cubic SZO; PBE (remark: without LO-TO splitting); top zone-centre optical mode 536 cm-1
Sr3ZrRuO7 (I4mm), at 4 GPa; PBEsol (remark: doubtful: a missing or small moment may come from starting with too little spin, or none); magnetic moment per atom 0.0 Bohr magnetons per atom